Computed values

initially clean TiN(100) after adsorption of 2.8 I atoms per nm², in-plane supercell area: 0.71 nm2 by RPBE//r2SCAN+rVV10 -> vacuum level relative to the Fermi level 5.22 eV, Δφ vs. the unmodified surface 2.58 eV
V_O near the SiO2/GaN interface on the polar faces of GaN, 3.0 Å into the amorphous SiO2 from interface 1, the Ga face, (0001), of GaN against SiO2, total charge +1, reaction: Si-H-Si → Si-Si + H on a nearby anion by DFT-HSE06 (remark: one path at one site in one model; the products have a lower arrangement; not checked against measurements) -> back-reaction barrier, E_b,rev 1.69 eV, energy of reaction (final minus initial state) 0.54 eV
β-Si3N4(0001) with 6.0 NH2 and 6.0 NH per nm², etch step (*N)2(*NH)HfF + HF(g) → (*N)2HfF2···*NH2 (HF adding across the Hf-N back bond (to *NH); Hf in place of the reacting Si atom; the site also has a dative bond to *NH), 1.50 nm² cell by HSE06-D3(BJ)//r2SCAN+rVV10 with a ωB97M-V cluster correction (remark: r2SCAN+rVV10 missed its lab check on barriers) -> activation energy relative to the start of the reaction path 0.64 eV, energy of the transition state with respect to the infinitely separated reactants -0.06 eV, back-reaction barrier 1.59 eV, E_a,overall (largest value of later-state energy minus earlier-state energy) 0.64 eV
bixbyite yttrium(III) oxide, Y vacancy, 6-coordinate Y site, mean Y–O bond length 2.28 Å, spin-only moments 0 μB (charge -1) and 1 μB (charge -2), charge -1 in a higher-lying local minimum by DFT-r2SCAN (remark: one charge is never the lowest (negative U); a lower electronic state was found; the host also self-traps holes; such barriers missed their lab check, and real ones can be far lower) -> height of the crossing point above the initial-state minimum in the configuration coordinate diagram, hole capture at q = -2 0.02 eV, Marcus activation energy for hole capture by the defect in charge state -2 0.01 eV
monoclinic hafnium dioxide (P2_1/c, monoclinic), complex formed by a C-on-O substitution and a Sn-on-Hf substitution, 3-coordinate O site, mean O–Hf bond length 2.08 Å, spin-only moments 0 μB (charge +2) and 1 μB (charge +1), charge +1 in a higher-lying local minimum by HISS (remark: it has rearranged away from the named sites; one charge is never the lowest (negative U); such values missed their lab check) -> reorganization energy in charge state +2, from the optimized geometry of charge state +1 1.32 eV, dimensionless Huang–Rhys coupling constant S for the defect relaxing in charge state +2 from its charge +1 geometry 43, ħω_eff, charge state q = +2, along the +2/+1 configuration coordinate 26 meV, reorganization energy in charge state +1, from the optimized geometry of charge state +2 0.99 eV, dimensionless Huang–Rhys coupling constant S for the defect relaxing in charge state +1 from its charge +2 geometry 38, ħω_eff, charge state q = +1, along the +2/+1 configuration coordinate 20 meV
ordered Ga0.25Al0.75P (P-43m, cubic), Ta-on-Al substitution, ordered alloy by r2SCAN with HSE06 band edges (remark: such peaks were too low in GaN) -> emission maximum assuming radiative hole capture by a center of charge 0 1.16 eV
a single Al adatom on Al(111) with W in a quarter of its top layer by transition-state theory on PBEsol with r2SCAN+rVV10's prefactor (remark: not checked against measurements; the added element's arrangement is assumed) -> jump rate per path along the easiest diffusion direction at 25 °C 20 s⁻¹, jump rate per path along the easiest diffusion direction at 100 °C 3700 s⁻¹, jump rate per path along the easiest diffusion direction at 250 °C 1.4e+06 s⁻¹, jump rate per path along the easiest diffusion direction at 400 °C 3.9e+07 s⁻¹
amorphous In-Ga-Zn-O (In:Ga:Zn = 2:3:1), O atom (bonded to 2 In, 1 Ga and 1 Zn; to 1 In, 1 Ga and 1 Zn without the defect; 3.08 Å from the defect) at an O vacancy holding one H (charge +1; as H on metal; the missing O was bonded to 1 In, 1 Ga and 2 Zn; nearest metals Zn at 1.9 Å, Zn at 2.0 Å, Ga at 2.1 Å, In at 2.4 Å and In at 3.3 Å) by DFT-r2SCAN (remark: not checked against measurements; a learned potential made the glass; without the cell's charged background, about 0.2 eV higher per unit of positive charge; with the core hole its sign may differ) -> O 1s BE shift (initial state only) vs. mean O BE of the defect-free film -0.25 eV, initial-state O 1s core-level binding energy shift relative to the same atom in the defect-free structure 0.07 eV
α-aluminium oxide (R-3c, rhombohedral), complex formed by a Cl-on-O substitution and a Hf-on-Al substitution, charge +1, spin 1/2, about C1 symmetry, nucleus: O with 3 Al at 1.81 to 1.96 Å and 1 Hf at 2.01 Å, 2.01 Å from the atom with the most spin by r2SCAN on HSE06 geometries -> ¹⁷O NQCC 2.10 MHz, spin-up minus spin-down electron count in the atom's Voronoi cell 0.066 electrons
IrCl(CO)3 adsorbed on Si-terminated IrSi(011) (axes b < a < c) precovered with 3.8 N(CH3)2 per nm², 1.57 nm² cell by r2SCAN+rVV10//rev-vdW-DF2 (remark: the same calculation in rev-vdW-DF2 missed its lab check on clean surfaces; it may split as it lands; an adsorbed state may be short-lived; it binds differently on the clean surface) -> change in adsorbate binding energy from the clean surface (positive = weakened, negative = strengthened) 0.56 eV
Al(N(CH3)2)Cp* → Al(N(CH3)2)* + Cp* on Al/Ru-terminated RuAl(110) (* = adsorbed) by harmonic transition-state theory on rev-vdW-DF2 (remark: this method missed its lab check on barriers; an adsorbate's ring lies on the surface, and has nearly left its metal) -> log10 k_f(200 °C) in s⁻¹ 10.8, log10 k_f(300 °C) in s⁻¹ 11.6, log10 k_f(400 °C) in s⁻¹ 12.1
diamond (carbon), complex formed by a substitutional Si impurity and a single vacancy, charge -1, spin 1/2, about C2h symmetry, nucleus: C with 3 C at 1.52 to 1.56 Å and 1 Si at 1.95 Å, 2.68 Å from the atom with the most spin, mean of 2 alike by DFT-HSE06 -> smallest-magnitude principal component of the carbon-13 HFC tensor -7.91 MHz, principal ¹³C hyperfine coupling constant of intermediate magnitude -8.47 MHz, A(¹³C) principal value (largest in magnitude) -9.49 MHz, core-polarization correction to the ¹³C Fermi-contact hyperfine coupling 0.40 MHz
sinoite (disilicon dinitride oxide), Sc-on-Si substitution, net spin moment: 2 μB for charge +1, 1 μB for charge 0 by DD-r2SCAN (remark: such barriers missed their lab check, and real ones can be far lower) -> height of the crossing point above the initial-state minimum in the configuration coordinate diagram, hole capture at q = 0 0.00 eV, Marcus activation energy for hole capture by the defect in charge state 0 0.00 eV
one scandium atom on an unsupported 1T-HfS2 monolayer with two sulfur vacancies, one on each side, at the closest possible distance by HSE06+rVV10 on r2SCAN+rVV10 geometries (remark: not checked against measurements) -> penetration barrier through the sheet from the landing site 1.80 eV
H at the fcc Cu Σ19(331)[1-10] symmetric tilt grain boundary, one impurity atom per 1.11 nm² by DFT-PBEsol (remark: only its sign in r2SCAN was checked against measurements) -> Rice-Wang change in cleavage work per impurity atom (negative when embrittling), impurity at its minimum-energy site on either cleaved surface -0.51 eV
rutile (titania), Cu-on-Ti substitution, total magnetic moment 5 μB for q = +2 and 4 μB for q = +1, metastable configuration at q = +1 by DD-r2SCAN (remark: the same atoms are lower as another defect; depends on the cell's size; the host also self-traps holes; from an extrapolated curve; such barriers missed their lab check, and real ones can be far lower) -> height of the crossing point above the initial-state minimum in the configuration coordinate diagram, hole capture at q = +1 0.10 eV, Marcus activation energy for hole capture by the defect in charge state +1 0.10 eV
underdense amorphous InGaZnO4 of density 4.75 g/cm³, In atom (neighbours O at 2.03, 2.08, 2.09 and 2.13 Å; nearest metal Zn at 3.26 Å; 5.42 Å from the defect) at an O vacancy holding one H (charge 0; as H on metal; the missing O was bonded to 2 In, 1 Ga and 1 Zn; nearest metals In at 1.9 Å, In at 2.5 Å, Zn at 2.6 Å, Ga at 2.9 Å and Zn at 3.4 Å) by HSE06 on r2SCAN geometries (remark: a learned potential made the glass; it may ionize in a larger cell; this form is never the stable one in HSE06) -> s-orbital spin population in the atom's PAW sphere 0.004 electrons, p contribution to the atom's net spin in its projector augmented-wave (PAW) sphere 0.001 electrons, spin-up minus spin-down d occupation in the atom's PAW sphere 0.000 electrons
a single Al adatom on Zn(0001) by transition-state theory on RPBE with r2SCAN+rVV10's prefactor (remark: the same calculation in r2SCAN+rVV10 missed its lab check on barriers; the search for paths was incomplete; a saddle lies slightly off the traced path; only a scale, as the barrier is under 3 kT) -> jump rate per path along the easiest diffusion direction at 25 °C 1.3e+12 s⁻¹, jump rate per path along the easiest diffusion direction at 100 °C 1.5e+12 s⁻¹, jump rate per path along the easiest diffusion direction at 250 °C 1.7e+12 s⁻¹, jump rate per path along the easiest diffusion direction at 400 °C 1.9e+12 s⁻¹
amorphous Ga-Zn mixed oxide with a molar Ga-to-Zn ratio of 5:1, O atom (bonded to 3 Ga; 3.81 Å from the defect) at interstitial H (charge -1; as a hydroxyl; nearest metals Ga at 2.4 Å, Ga at 2.5 Å, Ga at 2.9 Å, Ga at 3.0 Å and Ga at 3.2 Å) by DFT-r2SCAN (remark: not checked against measurements; a learned potential made the glass; metals trap two of the electrons; includes a lasting rearrangement of the glass; without the cell's charged background, about 0.2 eV higher per unit of positive charge; with the core hole its sign may differ) -> O 1s BE shift (initial state only) vs. mean O BE of the defect-free film -0.15 eV, initial-state O 1s core-level binding energy shift relative to the same atom in the defect-free structure -0.05 eV
amorphous In-Ga-Zn oxide (In:Ga:Zn = 4:1:1), In atom (bonded to 6 O at 2.07 to 2.48 Å), defect-free, quenched sample 5 by DFT-r2SCAN (remark: such values missed their lab check, which had only other elements; a learned potential made the glass) -> indium-115 quadrupolar coupling C_Q -161 MHz, electric-field-gradient (EFG) asymmetry η 0.78
F at an interstitial site in amorphous Ga-Zn oxide (Ga:Zn = 1:1 at. ratio), site where it relaxes to a fluoride ion in the -1 charge state, F coordinated to Ga (1.85 Å) and Zn (2.06 Å), Fermi level at the CBM, relative to ½F2 by HSE06 (relaxed in HSE06) (remark: a learned potential made the glass; not checked against measurements; one site in one model) -> defect formation energy E^f[X^q] for q = -1 -3.53 eV
rhombohedral bismuth(III) telluride, Ru interstitial defect by G₀W₀@r2SCAN + r2SCAN+rVV10 relaxation energies (remark: a lower state may be missing; spin-orbit coupling matters here, and is left out; less sure for a partly filled d or f shell; a charge may not be stable; not converged with the cell's size; not checked against measurements) -> double donor level (+/2+) above E_v 0.61 eV
hexagonal germanium oxide, complex formed by a N-on-O substitution and a N-on-O substitution, charge +1, C1 symmetry, local vibrational mode: the 3rd highest of 5, in a phonon gap by RPBE at r2SCAN's lattice (remark: its lab check passed, but had no case like this) -> ν_harm 734 cm^-1
p(2×2)-O/Ir(111) (0.25 ML, fcc hollow), W atom (bonded to O and 4 Cl, and to O of the surface) of intact adsorbed WOCl4, coverage 0.98 × 10¹⁴ cm⁻² by r2SCAN+rVV10 (remark: partly dissociated, with a bond stretched by over 18%; at best metastable, as a reacted form is lower; a bond of the surface opens) -> W–O bond length 1.69 Å, length of the shortest tungsten–chlorine bond 2.26 Å, W-Cl bond length (max) 2.82 Å, d(W–O_surf) 1.80 Å, height above the topmost non-hydrogen atom of the adsorbate-free surface 2.4 Å